amorphous In-Ga-Zn oxide (In:Ga:Zn = 1:2:1), O atom (bonded to 1 Ga and 3 Zn at 1.90 to 2.10 Å), defect-free, quenched sample 2 by DFT-r2SCAN (remark: such values missed their lab check; a learned potential made the glass) -> ¹⁷O C_Q 2.26 MHz, quadrupole asymmetry parameter η 0.54
4H-SiC (P63mc) with a substitutional Ga concentration of 3.0×10²¹/cm³ (6.25% of C lattice sites), periodic array of neutral dopants, site beside 4 Si (hexagonal), at the undoped r2SCAN lattice, site symmetry 3m, no spin-orbit coupling by TASK on r2SCAN geometries (remark: not checked against measurements; another form is close in energy, and other methods may prefer it; the valence band edge is ill-defined) -> calculated mean energy of the lowest majority-spin impurity band in the gap (above the valence band edge) 0.91 eV, calculated bottom of the lowest majority-spin impurity band in the gap (above the valence band edge) 0.48 eV, calculated top of the lowest majority-spin impurity band in the gap (above the valence band edge) 2.47 eV, fractional occupation of the lowest-energy majority-spin impurity band in the gap 97 %, share on Ga of the lowest majority-spin impurity band in the gap 34 %, share on Ga's neighbors of the lowest majority-spin impurity band in the gap 26 %
single gas-phase pair of neutral Co and Mo atoms, lowest electronic state found, relative to the separate atoms by scalar-relativistic CCSD(T) (remark: not checked against measurements) -> pair interaction energy at an interatomic distance of 0.7 Å 534.1 eV, pair interaction energy at an interatomic distance of 0.8 Å 296.6 eV, pair interaction energy at an interatomic distance of 0.9 Å 171.4 eV, pair interaction energy at an interatomic distance of 1 Å 101.1 eV, pair interaction energy at an interatomic distance of 1.1 Å 59.66 eV, pair interaction energy at an interatomic distance of 1.2 Å 34.63 eV
aqueous oxidation of the Ge-Ge bond of GeH2(GeH3)-GeH3 (a cluster model of germanium) by peracetic acid with HF, 3 further explicit waters, etchant at 1 mol/L, its parts already together, one-step oxidation by r2SCAN-D4/SMD//B3LYP-D4 (remark: this method missed its lab check; the change with temperature is unreliable; B3LYP-D4 and ωB97M-V disagree, so the saddle may be misplaced; ωB97M-V's barriers for Ge and SiGe are far above those from measured etch rates) -> common logarithm of the transition-state theory (TST) rate per bond per second with 1 molar pre-associated etchant at 80 °C -1.6
gas-phase reaction PbBr2 → PbBr + Br by CCSD(T)//PBE0-D3(BJ) (remark: spin-orbit coupling is treated only roughly) -> bond-breaking enthalpy at 298 K 273.2 kJ mol⁻¹
surface reaction CHNH2(a) → NH2(a) + CH(a) on Si-terminated MnP-structured RhSi(011) (axes b < a < c) by rev-vdW-DF2 (remark: not checked against measurements) -> ΔEr (each adsorbed species calculated separately) -0.07 eV
an isolated pair of neutral Al and W atoms, lowest electronic state found by scalar-relativistic r2SCAN -> ε_HOMO(R = 0.6 Å) -4.04 eV, ε_HOMO(R = 0.7 Å) -3.72 eV, ε_HOMO(R = 0.8 Å) -3.69 eV, ε_HOMO(R = 0.9 Å) -3.87 eV, ε_HOMO(R = 1 Å) -4.18 eV, ε_HOMO(R = 1.1 Å) -4.07 eV
wurtzite GaN (P6_3mc, No. 186), vacancy-tin pair (v_{N}–Sn_{Ga}), charge 0, atom: Ga with 3 N at 1.95 to 2.07 Å, 1.8 Å from the defect by DFT-r2SCAN (remark: the vacancy's electrons may be shared out unevenly) -> Ga Bader charge q (ground state) 1.08 e, Ga Bader charge variation ΔQ with respect to the perfect lattice -0.53 e